{"compound": "Ti6PdSb2", "space_group": "P-62m", "method": "r²SCAN", "quadrupole coupling size (Sb) [MHz]": 86.0, "highest NQR line (Sb) [MHz]": 25.8}
{"compound": "monoclinic InLaK2Br6", "space_group": "P21/c, no. 14", "method": "r²SCAN+rVV10", "quadrupole coupling size (La) [MHz]": 7.36, "highest NQR line (La) [MHz]": 1.50, "field gradient Vzz (In) [×10²¹ V/m²]": 1.47, "field gradient's asymmetry (In)": 0.79, "quadrupole coupling size (In) [MHz]": 27.4, "highest NQR line (In) [MHz]": 4.33}
{"compound": "TaNbFe", "space_group": "I4mm", "method": "r²SCAN", "quadrupole coupling size (Nb) [MHz]": 6.13, "highest NQR line (Nb) [MHz]": 1.02, "field gradient Vzz (Fe) [×10²¹ V/m²]": -3.49, "field gradient's asymmetry (Fe)": 0.00}
{"compound": "hexagonal NbInTe2", "space_group": "P-6m2, no. 187", "method": "r²SCAN+rVV10", "quadrupole coupling size (Nb) [MHz]": 42.6, "highest NQR line (Nb) [MHz]": 7.09, "field gradient Vzz (Te) [×10²¹ V/m²]": -1.54, "field gradient's asymmetry (Te)": 0.00}
{"compound": "rhombohedral MgK4Cl6", "space_group": "R-3c, no. 167", "method": "r²SCAN+rVV10", "quadrupole coupling size (Cl) [MHz]": 8.04, "highest NQR line (Cl) [MHz]": 4.09}
{"compound": "tetragonal Co2VTa", "space_group": "P4/mmm, no. 123", "method": "r²SCAN", "quadrupole coupling size (V) [MHz]": 1.08, "highest NQR line (V) [MHz]": 0.231, "field gradient Vzz (Co) [×10²¹ V/m²]": -0.26, "field gradient's asymmetry (Co)": 0.00, "quadrupole coupling size (Co) [MHz]": 2.61, "highest NQR line (Co) [MHz]": 0.559}
{"compound": "rhombohedral GaCu2OsSc4", "space_group": "R-3m, no. 166", "method": "r²SCAN", "quadrupole coupling size (Ga) [MHz]": 4.92, "highest NQR line (Ga) [MHz]": 2.46}
{"compound": "monoclinic CuSr2AsN", "space_group": "P21/m, no. 11", "method": "r²SCAN", "quadrupole coupling size (As) [MHz]": 105, "highest NQR line (As) [MHz]": 56.0, "field gradient Vzz (N) [×10²¹ V/m²]": -1.77, "field gradient's asymmetry (N)": 0.16, "quadrupole coupling size (N) [MHz]": 0.876, "highest NQR line (N) [MHz]": 0.692}
{"compound": "Ag2(NO3)Br", "space_group": "Pnma", "method": "r²SCAN", "quadrupole coupling size (Br) [MHz]": 32.5, "highest NQR line (Br) [MHz]": 18.1}
{"compound": "hexagonal LiKS", "space_group": "P63/mmc, no. 194", "method": "r²SCAN", "quadrupole coupling size (Li) [MHz]": 0.372, "highest NQR line (Li) [MHz]": 0.186, "field gradient Vzz (S) [×10²¹ V/m²]": 1.33, "field gradient's asymmetry (S)": 0.00, "quadrupole coupling size (S) [MHz]": 2.24, "highest NQR line (S) [MHz]": 1.12}
{"compound": "Mn3GeN", "space_group": "Pm-3m", "method": "r²SCAN", "quadrupole coupling size (Ge) [MHz]": 25.4, "highest NQR line (Ge) [MHz]": 4.23, "field gradient Vzz (N) [×10²¹ V/m²]": 0.16, "field gradient's asymmetry (N)": 0.00, "quadrupole coupling size (N) [MHz]": 0.078, "highest NQR line (N) [MHz]": 0.058}
{"compound": "monoclinic SrN2Br2", "space_group": "C2/m, no. 12", "method": "r²SCAN+rVV10", "quadrupole coupling size (N) [MHz]": 5.65, "highest NQR line (N) [MHz]": 4.24, "field gradient Vzz (Br) [×10²¹ V/m²]": -3.21, "field gradient's asymmetry (Br)": 0.09, "quadrupole coupling size (Br) [MHz]": 23.9, "highest NQR line (Br) [MHz]": 12.0}